1. Al$_{4}$Cr$_{4}$V$_{3}$Nb [P-3m1]: r2SCAN (remark: the magnetic order is undecided) magnetic moment per atom 0.0 μB per atom
2. PbGeO4 [P2/c], (010) surface: r2SCAN E$_{vac}$ − E$_{VBM}$ 7.5 eV
3. Ru$_{4}$Ti$_{3}$Sb$_{2}$ [R3m]: r2SCAN magnetic moment per atom 0.0 μB per atom
4. NiHgO$_{3}$ [R-3c]: r2SCAN G 72 GPa, elastic modulus (E) 190 GPa
5. V3Ni20P6 [Fm-3m]: r2SCAN (remark: the magnetic order is undecided) maximum local moment m$_{max}$ 1.97 μ_B, magnetisation μ$_{0M}$ 0.10 T, Fermi-level spin polarization magnitude 53 %, E(lowest non-FM order) − E(FM) -30 meV per magnetic atom
6. ordered Mg$_{0.5}$Cd$_{0.5}$Se [I-42d]: G0W0@r2SCAN, before the exciton calculated E$_{g}$ (G0W0, no excitonic correction) 3.08 eV
7. BaSbF$_{5}$ [Pbcm]: r2SCAN+rVV10 G 19 GPa, elastic modulus (E) 48 GPa
8. Be$_{8}$Co$_{2}$MgSi [P-4m2]: r2SCAN magnetic moment per atom 0.0 μB per atom